Computed values

r2SCAN on PBEsol geometries gives W₇₂N₁₈O₁₀ (amorphous) (quenched from the melt) (remark: a learned potential made the glass) a D(EF) of 0.50 states/(eV atom).